DFT results

With r2SCAN on HSE06 geometries, we obtain for Ga incorporated on the Ti sublattice in rutile TiO2 (space group P42/mnm) (charge 0, spin 1/2, about C1 symmetry, nucleus: Ti with 6 O at 1.91 to 2.02 Å, 4.57 Å from the atom with the most spin) a CQ(⁴⁷Ti) of -17.2 MHz and a Voronoi atomic spin population ρ of 0.000 electrons.